[r2SCAN + harmonic transition-state theory] RhAl in Pm-3m, N_i migration, under 1 bar of N2, as if the solution stayed dilute and no compound formed (remark: not checked against measurements): log10 P (permeability in atoms/m/s, T = 100 °C) = -24.3, log10 P (permeability in atoms/m/s, T = 400 °C) = -5.4, log10 P (permeability in atoms/m/s, T = 800 °C) = 3.4
[PBEsol on HSE06 geometries] monoclinic HfO2(001) on amorphous SiO2, interstitial Hf (charge +4; 1.4 Å into the amorphous SiO2 from the interface; nearest its centre are Hf at 0.0 Å, O at 1.9 Å and O at 2.0 Å) in a stack (remark: atoms' shifts narrowly missed their lab check; one small model of the interface; includes a wider rearrangement of the stack; atoms move off their sites): defect-induced initial-state ΔEB(O 1s) for one atom at a distance of 1.9 Å from the defect center = 1.28 eV, initial-state O 1s core-level shift (CLS) in binding energy due to the defect for a single atom at 2.0 Å from its centre (lower in value of 2 inequivalent sites there) = 0.72 eV, defect-induced O 1s BE shift without final-state effects (one atom 2.0 Å from the defect center, higher signed value of the 2 site types there) = 0.90 eV, defect-induced initial-state ΔEB(O 1s) for one atom at a distance of 2.1 Å from the defect center = 1.19 eV, defect-induced initial-state ΔEB(O 1s) for one atom at a distance of 2.2 Å from the defect center = 1.76 eV, defect-induced initial-state ΔEB(Si 2p) for one atom at a distance of 3.2 Å from the defect center = 1.13 eV
[HSE06 on r2SCAN geometries] amorphous In-Ga-Zn oxide (In:Ga:Zn = 1:3:6), Zn atom (bonded to 4 O; 3.17 Å from the defect) at interstitial H (charge +1; as a hydroxyl; nearest metals Zn at 2.4 Å, Zn at 2.5 Å, Zn at 2.6 Å, Zn at 2.8 Å and Zn at 2.9 Å) (remark: such values missed their lab check; a learned potential made the glass; includes a lasting rearrangement of the glass): C_Q (e²qQ/h) of ⁶⁷Zn = 32.0 MHz
[transition-state theory on rev-vdW-DF2//r2SCAN+rVV10] clean ruthenium (0001) surface, reaction [C2H3O2]* + HfCl4 → Cl* + [C2H3O2]HfCl3* at a full inhibitor layer of acetic acid (bound by AcOH → C2H3O2* + ½ H2; 7.6 per nm²), 1.57 nm² cell, gas at 10 Pa (remark: not checked against measurements; with estimated vibrations): Arrhenius activation energy at 250 °C, relative to the adsorbed state = 1.61 eV, base-10 logarithm of the unimolecular rate constant from the adsorbed state in s⁻¹ at 250 °C = -3.5, log10 of the reaction probability per impingement at T = 250 °C = -18.1
[PBE0-D3(BJ)/SMD//B3LYP-D4] F⁻ attack on a SiF3-OSi(OH)3 cluster representing SiO2 with Si–O bond rupture in aqueous medium, 3 further explicit waters, etchant at 1 mol/L, associative path (remark: this method missed its lab check; the change with temperature is unreliable): log₁₀(k_TST/s⁻¹) per bond (80 °C, [etchant] = 1 M) = 6.2
[PBEsol on HSE06 geometries] Al2SiO5 on GaN(0001), mean line of the regular O atoms inside the amorphous Al2SiO5 in a stack (remark: one small model of the interface): standard deviation of the initial-state O 1s core-level shift across atoms = 0.71 eV
[r2SCAN molecular dynamics] Cl-terminated Si0.5Ge0.5(100)-(2×1) (one Cl per dimer atom), recoil ejection of GeCl from the surface, kick along the outward normal to the group GeCl as a whole, which has 1 Ge-Ge and 2 Ge-Si bonds to the surface and whose Ge lies 2.07 Å below the highest atom, 1.22 nm² cell at 0 K, one trajectory after a recoil of 7.664 eV: net rise of the GeCl over the first 156.27 fs = 3.53 angstrom, net rise of the GeCl over the first 192.04 fs = 4.02 angstrom
[DFT-PBEsol] monoclinic (P21/c) HfO2 with Dy on 18.8% of the cation sites and compensating vacancies on 4.69% of the O sites, stress-free, one quasi-random Hf26Dy6O61 cell (remark: not checked against measurements; 4f levels left out): calculated bandgap energy (counting any defect levels) = 3.8 eV
[detailed balance with unit sticking on RPBE//rev-vdW-DF2] Si3H8 on Ni-terminated δ-Ni2Si(100), indexed with b < a < c (remark: the same calculation in rev-vdW-DF2 missed its lab check on binding energies; an adsorbate has partly split): base-10 logarithm of the desorption rate constant in s⁻¹ at 200 °C = -4.6, base-10 logarithm of the desorption rate constant in s⁻¹ at 300 °C = -0.5, base-10 logarithm of the desorption rate constant in s⁻¹ at 400 °C = 2.4
[HSE06+rVV10 on r2SCAN+rVV10 geometries] one Au atom on free-standing pristine monolayer 1T-HfS2 (remark: not checked against measurements): ΔE‡ for passage through the sheet, relative to the landing site = 2.53 eV
[LC-ωPBE-D3(BJ)/SMD//B3LYP-D4 with no outer waters] the aqueous conversion of [TaO(H3SiO4)(OH)3(H2O)]⁻ (distorted octahedral, singlet, ligand bound by 1 O, protonated at O ×3) to [Ta(H3SiO4)(OH)5]⁻ (octahedral, singlet, ligand bound by 1 O, protonated at O ×3), balanced by liquid water; ligand, in any protonation state: silicate (remark: not checked against measurements): standard ΔG at 25 °C = -7.5 kJ mol⁻¹
[rev-vdW-DF2] elementary step OH* + * → H* + O* on Ir(111) with 5.8 O/nm² pre-adsorbed, 1.03 nm² cell (remark: the barrier may be too high, as the path starts above the reactants' lowest state): oxygen-hydrogen distance in the activated complex (bond being broken) = 1.49 angstrom, absolute value of the transition-state imaginary frequency, frozen slab = 1135 cm-1, q_Bader(ads) at the TS = -0.54 e, ΔZPE‡ (forward) = -0.16 eV
[ωB97M-V with measured sublimation enthalpies and rev-vdW-DF2's formation energy of the solid] the reaction CoCp(CO)2(g) + 2/3 Si3H8(g) → CoSi2(s) + 5/2 C2H2(g) + 2 CO(g) + 8/3 H2(g) (remark: this method missed its lab check): enthalpy of reaction at 298 K = 2.71 eV
[transition-state theory on optB88-vdW//r2SCAN+rVV10] a-Ta2O5 slab with 4.7 surface OH per nm², reaction Ru(tmm)(CO)3 → Ru(tmm)(CO)2* + CO (Ru(tmm)(CO)3 = tricarbonyl(trimethylenemethane)ruthenium) at a full inhibitor layer of butanethiol (bound by BuSH + OH* → C4H9S* + H2O; 3.1 per nm²), less one molecule per cell,, 1.27 nm² cell, gas at 10 Pa (remark: not checked against measurements; an unconfirmed saddle; one patch of a glass that a learned potential made; the slab has a lower form; with estimated vibrations): log10 of the net rate per site in s⁻¹ at 150 °C, for this reaction in the absence of competing ones = -13.2, log10 of the net rate per site in s⁻¹ at 250 °C, for this reaction in the absence of competing ones = -10.5, log10 of the net rate per site in s⁻¹ at 350 °C, for this reaction in the absence of competing ones = -8.9
[DD-PBE0 on r2SCAN geometries] added K atom in a-SiOCN (11% H), charge +1, Fermi level at mid-gap, mean over cells' lowest sites (remark: not checked against measurements; the glass is a bond-switching model): solution energy relative to a free K atom = -2.69 eV
[PBE0-D3(BJ) on r2SCAN+rVV10 geometries] TiSi2O6 in the amorphous state, one H2 molecule (remark: not checked against measurements; a learned potential made the glass; in some cells counted from a lower form of the glass): median of ETS − E_min for diffusion over 5 cells (TS: highest point of the easiest path through the glass, min: lowest-energy site) = 0.49 eV
[DFT-r2SCAN] rock salt TiN in Fm-3m, B_i migration, path: the lowest for long-range travel (remark: a rival form or path lies close; not checked against measurements): migration volume (positive if pressure raises the barrier) = 1.9 Å3, strain derivative of the migration barrier for biaxial strain in the (001) plane (tensile positive), minimum over orientations = -147 meV/%, dE_m/dε for in-plane biaxial strain, (001) plane (ε > 0 in tension, max. over orientations) = -9 meV/%, lowest (signed) strain coefficient of the migration energy among orientations, under uniaxial tension along [100] = -60 meV/%, upper limit over orientations of the slope of hopping barrier versus tensile strain, uniaxial loading along [100] = 53 meV/%
[B2GP-PLYP-D3(BJ)//ωB97X-D3(BJ)] gas-phase dissociative ionization e⁻ + ZrCl2(NEtMe) → ZrCl2 + NEtMe⁺ (rearranged) + 2 e⁻ (remark: not checked against measurements): thermochemical onset at 0 K = 9.39 eV
[LAK on r2SCAN geometries] amorphous In-Ga oxide (In:Ga = 3:1), O atom (bonded to 2 In and 1 Ga; 3.73 Å from the defect) at an O vacancy holding one H (charge +1; as H on metal; the missing O was bonded to 1 In and 2 Ga; nearest metals Ga at 2.1 Å, In at 2.3 Å, Ga at 2.7 Å, Ga at 3.3 Å and In at 3.5 Å) (remark: such values missed their lab check; a learned potential made the glass): C_Q(¹⁷O) = 4.23 MHz
[HISS] O vacancy in the vicinity of the a-InGa3Zn2O8/a-Al2O3 interface, 2.8 Å into the amorphous InGa3Zn2O8 from interface 2, at a site bonded to 3 Ga + 1 Zn (remark: one site in one model; one charge is only metastable; a lower structure may be missing; the same calculation in HSE06 missed its lab check): Fermi level above the amorphous InGa3Zn2O8 VBM at which charge states +2 and +1 have equal formation energy = 4.98 eV
[transition-state theory on rev-vdW-DF2//r2SCAN+rVV10] model SiOCH: methylated a-SiO2, 2.8 Si-CH3 nm⁻², 1.4 OH nm⁻², MoO2Cl2 adsorbed on a full inhibitor layer of butylphosphonic acid (bound by BuPO3H2 + OH* → PC4H10O3* + H2O; 0.7 per nm²), 1.45 nm² cell (remark: not checked against measurements; one patch of a glass that a learned potential made; the slab may have a lower form; with estimated vibrations): Arrhenius parameter Ea of molecular desorption at 400 °C = 0.71 eV, log10 of the molecular desorption rate constant in s⁻¹ at 250 °C = 10.4, log10 of the molecular desorption rate constant in s⁻¹ at 400 °C = 12.0, log10 of the molecular desorption rate constant in s⁻¹ at 550 °C = 12.9
[r2SCAN+rVV10] SOCl2 on an otherwise clean W(110) surface, coverage 0.88 per nm², reacted: split into S (on W), O (on W) and 2 × Cl (on W), 1 S-O and 2 S-Cl bonds opened: change in nonlocal dispersion energy on adsorption = -0.63 eV
[r2SCAN-D4//rev-vdW-DF2] solid GeBr4, molecular crystal, space group Pa-3, 8 formula units per primitive cell (remark: the same calculation in rev-vdW-DF2 missed its lab check on differences between like compounds; melting and decomposition are ignored): vapour pressure at -50 °C expressed as log₁₀(p/Pa) = 1.7, vapour pressure at 0 °C expressed as log₁₀(p/Pa) = 3.8, vapour pressure at 25 °C expressed as log₁₀(p/Pa) = 4.6, vapour pressure at 50 °C expressed as log₁₀(p/Pa) = 5.3, sublimation temperature at 1 Torr vapor pressure = 232 K
[ωB97M-V/SMD//B3LYP-D4] reaction of OH⁻(aq) with the silicon nitride model cage Si4(NH)6 that breaks the Si–N bond of SiF-NH at one corner (remaining corners terminated with H), 3 further explicit waters, etchant at 1 mol/L, associative path (remark: this method missed its lab check): relative electronic energy of the product complex (separated reactants set to zero) = -178.2 kJ mol⁻¹
[r2SCAN on r2SCAN+rVV10 geometries] organosilicate glass (SiCOH) with CH3/Si = 2/3 (Si27C18O45H54 model), reaction Si-CH3 + H2O → Si-OH + CH4 of one molecule with one Si-CH3 bond, at one 1.84 Å bond picked as typical, with the attacked Si bonded to 3 O and 1 C, and the leaving C to 3 H and 1 Si at angles of 110°, 111° and 111° to the bond (remark: not checked against measurements; the glass is a bond-switching model): encounter complex energy relative to the infinitely separated molecule and glass = -0.26 eV
[rev-vdW-DF2 with HSE06 band edges] diamond-cubic Ge, Ru on a lattice site, with the pure elements as reservoirs (remark: an unsure finite-size correction; not checked against measurements): formation energy (EF = Eg/2) = 1.24 eV, defect charge state q (EF at midgap) = 0.00 e
[ωB97M-V without VV10//ωB97X-D3(BJ)] gaseous AlMe(NMe2), name: (dimethylamido)(methyl)aluminium (remark: not checked against measurements): static electronic polarizability (αxx + αyy + αzz)/3 = 13.2 Å3
[DFT-r2SCAN] an extra Sb atom in hydrogenated amorphous silicon nitride (SiN:H) with 20% H, mean over cells' lowest sites (remark: not checked against measurements; the glass is a bond-switching model; the guest binds to a flaw of the glass in some cells): (3+/2+) thermodynamic transition level above the valence band edge = 0.37 eV, (2+/+) thermodynamic transition level above the valence band edge = 0.67 eV, (+/0) thermodynamic transition level above the valence band edge = 1.44 eV, acceptor ionization energy (0/-) = 2.04 eV
[rev-vdW-DF2//r2SCAN+rVV10] a-InGaZnO4 slab with 6.9 surface OH per nm², reaction Ru(tmm)(CO)3 → Ru(tmm)(CO)2* + CO (Ru(tmm)(CO)3 = tricarbonyl(trimethylenemethane)ruthenium) at a full inhibitor layer of (dimethylamino)trimethylsilane (bound by SiMe3(NMe2) + H* → SiC3H9* + C2H7N; 3.4 per nm²), 1.16 nm² cell (remark: not checked against measurements; a structure isn't fully relaxed; from a constrained structure, not a true saddle; one patch of a glass that a learned potential made; the slab has a lower form): transition-state energy referenced to the reactants at infinite separation = 3.58 eV, reaction barrier from the adsorbed state = 3.95 eV, change in transition-state energy due to the inhibitor (inhibited − uninhibited, most favorable site on each) = 2.65 eV
[harmonic transition-state theory on r2SCAN+rVV10//rev-vdW-DF2] dissociation of adsorbed Al(N(CH3)2)2F into adsorbed Al(N(CH3)2)2 and F on Al-terminated Al3Ta(110) (remark: the same calculation in rev-vdW-DF2 missed its lab check on barriers): log10(k1/s⁻¹), forward step, T = 200 °C = 3.7, log10(k1/s⁻¹), forward step, T = 300 °C = 5.4, log10(k1/s⁻¹), forward step, T = 400 °C = 6.6, common logarithm of the rate constant of the back reaction in s⁻¹ per site, at 300 °C and unit coverages = 12.2, log10 of the reactive uptake coefficient per gas-surface collision at T = 300 °C = 0.0
[ωB97M-V//r2SCAN+rVV10] AlOF (amorphous), reaction Al* + F* + HNMe2(g) → Al(NMe2)* + HF(g) at a top Al atom (originally bonded to 4 F and 2 O), in a rebuilt form of the surface, 1.39 nm² cell (remark: not checked against measurements; one site of one small amorphous model): reaction energy ΔE for taking up the ligand = 0.69 eV
[rev-vdW-DF2//r2SCAN+rVV10] amorphous Si3N4 with 4.3 NH2 and 4.3 NH per nm², carrying the product of N-H* + Ru(EtCp)2 → N-Ru(EtCp)* + EtCpH, reaction Ru(EtCp)* + H2 → RuH* + EtCpH, 1.16 nm² cell (remark: not checked against measurements; a structure isn't fully relaxed; its edge-sharing tetrahedra may be unusually reactive; one patch of a glass that a learned potential made; the precursor's own reaction is doubtful; the slab has a lower form): reaction energy with the products still adsorbed, referenced to the separated reactants = 0.57 eV, E_des of the gaseous product = 2.69 eV